Computed values

compound & symmetry & case & method & remark & result \\
\hline
soda niter (NaNO₃) & - & point defect Cl_O, 16.7% Cl doping & DFT (PBEsol) & - & ⟨d_NN⟩ at the dopant site 2.542 Å; volume change per atom 26.92 % \\
tetragonal TiV₂MoO₁₀ & P4mm & point defect Cl_O (next to 1 V), 10% Cl doping & DFT (PBE) & - & ⟨d_NN⟩ at the dopant site 2.245 Å; volume change per atom 30.99 % \\
HfSi3O8 & C2 & N substituting for O (site 1 of 4), 1 in 16 & DFT (PBEsol) & - & ⟨d_NN⟩ at the dopant site 1.707 Å; volume change per atom 1.272 % \\
tetragonal CsTlClI & P4mm & point defect Se_Cl, 25% Se doping & DFT (PBE) & doubtful & ⟨d_NN⟩ at the dopant site 2.684 Å \\
cubic Cs₂PtCl₆ & Fm3̄m & point defect Te_Cl, 1 out of 24 & DFT (PBE) & - & ⟨d_NN⟩ at the dopant site 2.635 Å; volume change per atom 0.847 % \\